With RPBE//rev-vdW-DF2, we obtain for MoF$_{6}$* + SiH$_{3}$* → MoF$_{5}$* + SiH$_{3}$F* on Mo(110) (remark: an adsorbed state has a lower form, perhaps behind a barrier; only an estimate, as no saddle converged) an activation barrier with respect to the separately adsorbed reactants of 1.21 eV.
Calculations on the reaction CH2C(CH2)CH2O* + O* → CH2C(CH2)CHO* + OH* on Ru(0001) with r2SCAN+rVV10//rev-vdW-DF2 (remark: the same calculation in rev-vdW-DF2 missed its lab check) yield an activation barrier with respect to the separately adsorbed reactants of 1.68 eV.